| Formula | Symmetry | Case | lab value | Method | Remark | Result |
|---|---|---|---|---|---|---|
| Be1 Ni1 W1 | Pnma | - | - | DFT-r2SCAN | - | bulk modulus 256 GPa |
| Bi2 Sb2 Se3 | R-3m | - | - | optB86b-vdW | - | volume 29.6 A^3/atom |
| Hg1 Rb2 Sn1 | Cmcm | - | - | DFT-r2SCAN | - | D_calc 4.86 g/cm3; E_compound − E_competing phases -10 meV atom⁻¹; energy of cohesion 1.62 eV atom⁻¹ |
| O6 Os1 Pb2 Sc1 | C2/m | - | - | DFT-HSE06 | - | maximum local moment m_max 1.37 μ_B; magnetization 0.00 T; energy advantage of parallel spin alignment over the best alternative arrangement -57 meV per magnetic atom |
| Mg2SiO4 | I-4 | - | Mg2SiO4 (forsterite, Pnma): band gap 8.7 eV (300 K, normal-incidence specular reflectance) | DFT-r2SCAN | - | calculated smallest direct band-gap energy Eg,dir 5.01 eV |
| Al1 As2 Cu3 | Aem2 | - | - | r²SCAN+rVV10 | - | volume 15.2 A^3/atom |
| O5 Sn1 V2 | C2/c | - | - | r²SCAN+U | - | maximum local moment m_max 1.49 μ_B; magnetization 0.52 T; energy advantage of parallel spin alignment over the best alternative arrangement 1 meV per magnetic atom |
| Ni1 Sb2 Te5 | R-3 | - | - | r²SCAN+rVV10 | - | magnetization M 0.00 Bohr magnetons per atom |
| Cu4 Si1 Te4 | P2221 | - | - | HSEsol | - | calculated band-gap energy 0.00 eV |
| Cu3CdAs4 | I-42m | (110) surface | - | r²SCAN+rVV10 | - | surface energy 0.12 J m⁻² |
| Ti2Ni2In | P4/mbm | - | - | DFT-r2SCAN | - | volume 14.7 A^3/atom |
| Ga1 Mg1 N3 Zn2 | R3m | - | - | DFT-r2SCAN | - | calculated band-gap energy 0.54 eV |
| Cr2 Mn2 Ti1 Zr1 | Imm2 | double counting: fixed, bands: pbesol, kelvin: 600 | - | PBEsol+DMFT at 600 K with a fixed double counting, paramagnetic | - | Eg (DMFT, paramagnetic) 0.0 eV; correlation-induced mass enhancement calculated with DMFT 1.67; Sommerfeld coefficient γ per formula unit from DMFT 28.0 mJ/(mol K²); maximum persistent local magnetic moment along one axis in the paramagnetic state (DMFT) 0.81 μ_B; largest instantaneous local magnetic moment along one axis from DMFT 2.28 μ_B |
| Al1 Cu15 Fe3 Ga1 N1 O38 Sc15 Ti1 | P3 | - | - | r²SCAN+U | - | bulk modulus 149 GPa |
| TiIn2Ge | P21/c | - | - | DFT-r2SCAN | - | magnetization M 0.00 Bohr magnetons per atom |
| ZnGa2SiO6 | P2/m | - | - | DFT-r2SCAN | - | volume 10.3 A^3/atom |
| Al1 Hg1 Sb3 Si1 | P4/nmm | - | - | r²SCAN+rVV10 | - | formation energy from the elements 0.17 eV atom⁻¹ |
| Ge1 Mn1 O6 Te1 | P321 | - | - | r²SCAN+U+rVV10 | the magnetic order is undecided | magnetization M 0.19 Bohr magnetons per atom |
| Cu2 Ge2 Rh1 Si2 Ti2 | Pnma | - | - | DFT-r2SCAN | - | formation energy from the elements -0.40 eV atom⁻¹ |
| Ni3 Pd5 | Im-3m | double counting: fixed, bands: r2scan, kelvin: 600 | - | r²SCAN+DMFT at 600 K with a fixed double counting, paramagnetic | - | Eg (DMFT, paramagnetic) 0.0 eV; maximum persistent local magnetic moment along one axis in the paramagnetic state (DMFT) 0.56 μ_B; largest instantaneous local magnetic moment along one axis from DMFT 1.05 μ_B |
| Cl1 Li1 Lu1 N3 O9 | P1 | - | - | G₀W₀@r²SCAN | - | smallest direct quasiparticle gap from G0W0 on top of r2SCAN 8.34 eV; energy of the minimum direct gap above Eg in r²SCAN-based G₀W₀ 0.00 eV |
| Li2 Mg1 O2 | I-42d | - | - | DFT-r2SCAN | - | magnetization M 0.00 Bohr magnetons per atom |
| Br2 I2 Rb1 Tl1 | Pnna | - | - | DFT-HSE06 | - | calculated band-gap energy 2.55 eV |
| Ag1 Fe3 Ru3 | Cm | - | - | DFT-r2SCAN | - | D_calc 10.17 g/cm3; E_compound − E_competing phases 92 meV atom⁻¹; energy of cohesion 5.02 eV atom⁻¹; Fermi-level density of states 0.69 per eV per atom |
| F7 Pt1 Sn1 | C2 | - | - | r²SCAN+rVV10 | - | volume 13.5 A^3/atom |
| NiSb2O6 | P42/mnm | start: HSE06 | - | DFT (HSE06) | - | HSE06 band gap before the G0W0 quasiparticle correction 2.86 eV |
| cobalt(II) bromide (CoBr2) | P-3m1 | - | - | r²SCAN+rVV10 | - | modulus of rigidity 14 GPa; E 35 GPa |
| Li2 O3 Ta1 | P-1 | - | - | DFT-r2SCAN | - | D_calc 7.13 g/cm3; E_compound − E_competing phases 64 meV atom⁻¹; energy of cohesion 5.88 eV atom⁻¹ |
| Ag2 Cu1 F4 O3 S1 | P1 | start: HSE06 | - | spin-polarised G₀W₀@HSE06 | - | separation between the conduction band edge and the lowest unoccupied d level in G₀W₀ starting from HSE06 0.48 eV |
| Mg1 Ru3 Sb3 | P61 | - | - | r²SCAN+rVV10 | - | formation energy from the elements -0.22 eV atom⁻¹ |
| Ni1 O4 Te1 | I41md | - | - | r²SCAN+U | - | maximum local moment m_max 1.69 μ_B; magnetization 0.00 T; energy advantage of parallel spin alignment over the best alternative arrangement -24 meV per magnetic atom |
| Mn3 Zn1 | P4/mmm | - | - | DFT-r2SCAN | - | modulus of rigidity 55 GPa; E 137 GPa |